Computed values

PBE run on orthorhombic Ta2O5 [Pmmn], +2.25% biaxial strain in the (010) plane, other dimensions held finished: mean electron effective mass = 0.56 m_e
PBE run on triclinic Mg2Al2O5 [P-1] finished: mean electron effective mass = 0.39 m_e
LAK run on monoclinic TaPO5 [C2/c] finished: mean electron effective mass = 0.91 m_e
vdW-DF run on BaPbHf2O6 [P4/mmm] finished: mean electron effective mass = 0.68 m_e